Computed values

alpha-Ta2SrO6 | r2SCAN+U, scaled to measurement | energy of Mn²⁺'s emission from r2SCAN+U: 2.18 eV